Simulation summary

LDA gives CsInSe (cesium indium selenide) in P4/nmm a volume of 34.3 Å³ per atom.
PBEsol gives TiTaCr4 intermetallic in F-43m a volume of 13.2 Å³ per atom.
rev-vdW-DF2 gives elemental nitrogen (N) in Cmcm (P = 4.5 GPa) a volume of 14.1 Å³ per atom.
r²SCAN predicts that Ca2Zn4S5Te in P3 has a volume of 24.4 Å³ per atom.